{"compound": "Al(111) (clean surface)", "system": "O atom (bonded to N, and to Al of the surface) of intact adsorbed NO, surface concentration Γ = 0.91 nm⁻²", "method": "r²SCAN+rVV10", "remark": "at best metastable, as a reacted form is lower", "interatomic distance between bonded O and N atoms [Å]": 1.46, "O–Al bond length to the surface [Å]": 1.77, "height h above the top non-H atom of the adsorbate-free slab [Å]": 1.8}